Calculations on SiH<sub>2</sub>CH<sub>3</sub>* dissociation to CH<sub>3</sub>* + SiH<sub>2</sub>* on Si-terminated TiSi<sub>2</sub> (C54) (111) with harmonic transition-state theory on rev-vdW-DF2 (remark: this method missed its lab check on barriers) yield a log10 of the forward rate constant in s⁻¹ at 200 °C of 3.9, a log10 of the forward rate constant in s⁻¹ at 300 °C of 5.5, a log10 of the forward rate constant in s⁻¹ at 400 °C of 6.6 and a log10 of the reverse rate coefficient in s⁻¹ per surface site at 300 °C, for unit coverages of the reacting species of 7.5.

Calculations on Be<sub>Si</sub> in beta-silicon nitride with HSE06 yield a d<sub>min</sub>(Be–N), q = 0 of 1.70 Å, a Δr(Be) from the lattice site, q = 0 of 0.05 Å, a d<sub>min</sub>(Be–N), q = -1 of 1.71 Å and a Δr(Be) from the lattice site, q = -1 of 0.09 Å.

With PBE0-D3(BJ)/SMD//B3LYP-D4, we obtain for the aqueous cleavage of the Si-O bond of Si(OSiH3)F2-OSiH3 (a cluster model of SiO2) by F⁻ with NH4⁺ (3 further explicit waters, etchant at 1 mol/L, its parts already together, associative path) (remark: this method missed its lab check) a ΔG for forming the fourth intermediate, an adduct, from the isolated reactants at 25 °C of 42.2 kJ mol⁻¹ and a Gibbs free energy of the product complex relative to the separated reactants at 25 °C of 4.8 kJ mol⁻¹.

With r²SCAN, we obtain for wurtzite GaN co-doped with Zn (8.33% of cation sites) and Zr (8.33% of cation sites) (σ = 0, single SQS configuration, Ga<sub>40</sub>Zn<sub>4</sub>Zr<sub>4</sub>N<sub>48</sub>) (remark: the same calculation in r2SCAN+rVV10 missed its lab check) an ε<sub>xx</sub>^∞ (x ⊥ c) of 5.74 and an ε∞ (E ∥ c) of 5.96.

With r2SCAN with semicore states, we obtain for an O atom (bonded to 2 In and 1 Ga at 1.86 to 2.13 Å) in amorphous InGaZnO4 of low density (5.53 g/cm³) (defect-free, quenched sample 2) (remark: such values missed their lab check; a learned potential made the glass) a ¹⁷O NMR quadrupolar coupling parameter C_Q of 4.99 MHz.

With rev-vdW-DF2, we obtain for the reaction SiOCH(CH2N(CH3)2)(CH3)* → dmap* + Si* on Ni/Si-terminated NiSi(010) (axes b < a < c) (dmap: 1-dimethylamino-2-propoxide) (remark: not checked against measurements) a reaction energy relative to isolated adsorbed species, without coadsorbate interactions of -0.28 eV.

Calculations on Ga<sub>Hf</sub> in ordered Hf<sub>0.5</sub>Zr<sub>0.5</sub>O<sub>2</sub> (Pc, #7) (net magnetization 1 μB (q = 0), 0 μB (q = -1)) with DD-r2SCAN (remark: the same atoms are lower as another defect; such values missed their lab check) yield a vertical emission energy for radiative electron capture at charge state 0 of 3.57 eV.

Calculations on F on P's site in zinc-blende AlP (F-43m) with r²SCAN yield a Bader charge on F for defect charge state q = +2 of -0.96 e, a Bader charge on F for defect charge state q = +1 of -1.01 e and a Bader charge on F for defect charge state q = 0 of -1.02 e.